According to PET-OMat, harmonic, on a structure that the potential relaxed and DFT didn't, CuInO(AsO4) [Pnma] has a lowest Γ-point optical phonon frequency from a machine-learned potential (negative if imaginary) of 20 cm-1, a MLIP highest zone-center phonon frequency without the non-analytical correction of 861 cm-1, a phonon ω_min over cell-doubling q (ML potential, < 0 if imaginary) of 25 cm-1, a wavenumber of the largest imaginary mode from a machine-learned force field (written as negative, 0 if absent) of 0 cm-1, a highest phonon wavenumber calculated with a machine-learning force field of 868 cm-1 and a first moment of the normalised phonon DOS from a machine-learned potential of 344 cm-1.
According to a learned potential, harmonic, on a structure that the potential relaxed and DFT didn't, Bi8Ni12O37 [P23] has a lowest Γ-point optical phonon frequency from a machine-learned potential (negative if imaginary) of -40 cm-1, a MLIP highest zone-center phonon frequency without the non-analytical correction of 684 cm-1, a phonon ω_min over cell-doubling q (ML potential, < 0 if imaginary) of -61 cm-1, a wavenumber of the largest imaginary mode from a machine-learned force field (written as negative, 0 if absent) of -61 cm-1 and a highest phonon wavenumber calculated with a machine-learning force field of 689 cm-1.
At the PET-MAD, harmonic, on a structure that the potential relaxed and DFT didn't level, Sc3Se5 [C2/m] shows a lowest Γ-point optical phonon frequency from a machine-learned potential (negative if imaginary) of 34 cm-1, a MLIP highest zone-center phonon frequency without the non-analytical correction of 285 cm-1, a phonon ω_min over cell-doubling q (ML potential, < 0 if imaginary) of 18 cm-1, a wavenumber of the largest imaginary mode from a machine-learned force field (written as negative, 0 if absent) of 0 cm-1, a highest phonon wavenumber calculated with a machine-learning force field of 295 cm-1 and a first moment of the normalised phonon DOS from a machine-learned potential of 154 cm-1.
At the PET-OMat, harmonic, on a structure that the potential relaxed and DFT didn't level, ZnScO [P-3] shows a lowest Γ-point optical phonon frequency from a machine-learned potential (negative if imaginary) of 21 cm-1, a MLIP highest zone-center phonon frequency without the non-analytical correction of 728 cm-1, a phonon ω_min over cell-doubling q (ML potential, < 0 if imaginary) of 10 cm-1, a wavenumber of the largest imaginary mode from a machine-learned force field (written as negative, 0 if absent) of 0 cm-1, a highest phonon wavenumber calculated with a machine-learning force field of 728 cm-1 and a first moment of the normalised phonon DOS from a machine-learned potential of 253 cm-1.
At the PET-MAD, harmonic, on a structure that the potential relaxed and DFT didn't level, SrInN [Cmcm] shows a lowest Γ-point optical phonon frequency from a machine-learned potential (negative if imaginary) of 95 cm-1, a MLIP highest zone-center phonon frequency without the non-analytical correction of 460 cm-1, a phonon ω_min over cell-doubling q (ML potential, < 0 if imaginary) of 60 cm-1, a wavenumber of the largest imaginary mode from a machine-learned force field (written as negative, 0 if absent) of 0 cm-1, a highest phonon wavenumber calculated with a machine-learning force field of 491 cm-1 and a first moment of the normalised phonon DOS from a machine-learned potential of 214 cm-1.
At the PET-MAD, harmonic, on a structure that the potential relaxed and DFT didn't level, Cu2ZnO2 [P41212] shows a lowest Γ-point optical phonon frequency from a machine-learned potential (negative if imaginary) of 72 cm-1, a MLIP highest zone-center phonon frequency without the non-analytical correction of 597 cm-1, a phonon ω_min over cell-doubling q (ML potential, < 0 if imaginary) of 48 cm-1, a wavenumber of the largest imaginary mode from a machine-learned force field (written as negative, 0 if absent) of 0 cm-1, a highest phonon wavenumber calculated with a machine-learning force field of 603 cm-1 and a first moment of the normalised phonon DOS from a machine-learned potential of 281 cm-1.
According to PET-OMat, harmonic, on a structure that the potential relaxed and DFT didn't, TiCu3Au2 [I4/mmm] has a lowest Γ-point optical phonon frequency from a machine-learned potential (negative if imaginary) of 40 cm-1, a MLIP highest zone-center phonon frequency without the non-analytical correction of 256 cm-1, a phonon ω_min over cell-doubling q (ML potential, < 0 if imaginary) of 6 cm-1, a wavenumber of the largest imaginary mode from a machine-learned force field (written as negative, 0 if absent) of 0 cm-1, a highest phonon wavenumber calculated with a machine-learning force field of 269 cm-1 and a first moment of the normalised phonon DOS from a machine-learned potential of 141 cm-1.
According to PET-OMat, harmonic, on a structure that the potential relaxed and DFT didn't, Zr3Ti2Mn3 [P6/mmm] has a lowest Γ-point optical phonon frequency from a machine-learned potential (negative if imaginary) of 33 cm-1, a MLIP highest zone-center phonon frequency without the non-analytical correction of 302 cm-1, a phonon ω_min over cell-doubling q (ML potential, < 0 if imaginary) of 17 cm-1, a wavenumber of the largest imaginary mode from a machine-learned force field (written as negative, 0 if absent) of 0 cm-1, a highest phonon wavenumber calculated with a machine-learning force field of 315 cm-1 and a first moment of the normalised phonon DOS from a machine-learned potential of 176 cm-1.